Computed values

formula & case & method & remark & log10 of the net rate per site in s⁻¹, ignoring competing reactions (150 °C) & log10 of the net rate per site in s⁻¹, ignoring competing reactions (250 °C) & log10 of the net rate per site in s⁻¹, ignoring competing reactions (350 °C) \\
\hline
a-SiO$_2$ with a surface OH coverage of 4.1 per nm² & reaction O-H* + Ru(EtCp)(dmpd) → O-Ru(EtCp)* + Hdmpd (Ru(EtCp)(dmpd) = (2,4-dimethylpentadienyl)(ethylcyclopentadienyl)ruthenium) at a full inhibitor layer of bis(dimethylamino)dimethylsilane (bound by SiMe2(NMe2)2 + H* → SiC4H12N* + C2H7N; 2.1 per nm²), cell footprint 1.45 nm², gas pressure set to 10 Pa & transition-state theory on rev-vdW-DF2//r2SCAN+rVV10 & not checked against measurements; one patch of a glass that a learned potential made; the slab has a lower form; with estimated vibrations & -15.9 & -11.9 & -9.1 \\